| Crystal | Symmetry | System | Method | Remark | Result | experiment |
|---|---|---|---|---|---|---|
| beta-InGaO3 | - | under 2.5 GPa | GGA-PBE | doubtful | hole effective mass mh* harmonically averaged over directions 1.963 m0 | - |
| monoclinic SnGeSi6 | Cm, monoclinic | - | PET-MAD-S 1.6 (machine-learned potential) | - | mean atomic volume 22.1 Å³/atom | - |
| rock-salt AgBr | Fm-3m | -0.5% biaxial strain in the (111) plane | AM05 | - | electron effective mass 0.20 m0 | unstrained AgBr (Fm-3m): electron mass = 0.29 m_e |
| tetragonal Co4AgCu3 | I4/mmm, tetragonal | uniaxial [001] strain of +1.6% | EAM (force field) | - | E_strain 0.611 meV atom⁻¹; tension-positive uniaxial stress 1.033 GPa | - |